[r²SCAN+rVV10] Ge(110), with one F on each top Ge atom, etch step (*Ge)(*GeF)2GeF + HF(g) → (*GeF)2GeF2 + *GeH (HF breaking the Ge-Ge back bond), 1.36 nm² cell (remark: not checked against measurements): adsorption energy before reaction (negative if bound) = -0.42 eV, reaction energy (from the separated reactants to the product) = -0.09 eV